When Be2RbF5 in C2 is calculated with r²SCAN, of the electrons alone, at long wavelengths, the index of refraction is 1.357 and the double refraction is 0.007. In experiments on Be2RbF5 (phase not stated), the refractive index is 1.332 (mean index). We ran r²SCAN, of the electrons alone, at long wavelengths on Li2WO4·H2O in P21 and found that its index of refraction is 1.579 and its double refraction is 0.037. We ran HSE06, of the electrons alone, at long wavelengths on calcium diphosphate in C2/m and found that its index of refraction is 1.596 and its double refraction is 0.025. When Ca2P2O7 (phase not stated) is measured, the refractive index is 1.6. When delafossite ScAgO2 in R-3m is calculated with r²SCAN, of the electrons alone, at long wavelengths, the index of refraction is 2.319 and the double refraction is 0.092.